First-principles data

Rb2MnI6(111) surface (Fm-3m), 12.8 Å thick film by r2SCAN+rVV10 -> largest local magnetic moment (spin contribution) 3.623 μB
SrAsO3 (C2/m) by DFT (r2SCAN) (remark: doubtful) -> hole effective mass (harmonic mean over directions) 0.674 m_e
GeSiCSn (Pmm2), N substituting for C (next to 4 Sn), 1 in 8 by DFT (r2SCAN) -> average DOS within approximately ±0.4 eV of the Fermi level 0.183 states/eV per atom
Mg2TaPt3 (P4/mmm), point defect Zn_Mg, 1 out of 8 by DFT (LDA) -> substitution energy E_sub 0.4 eV
CsTiTe2 (C2/c), point defect Te_Ti×, cell size N_atoms = 32 by DFT (LDA) -> total magnetization of the cell 4 μB, largest local magnetic moment (spin contribution) 1.169 μB
FrAt (Pm-3m), point defect Br_At, 1 out of 16 by hybrid DFT (HSE06) -> substitution energy E_sub -0.1 eV
Fe3Al2 (Fdd2) by hybrid DFT (HSE06) -> computed band gap 0.0 eV
Y3NiGa3Si2(10-10) surface (P-62m), 17.6 Å thick film by HSEsol (remark: doubtful: it includes the strain energy of another functional's geometry) -> surface energy γ 1.2 J/m2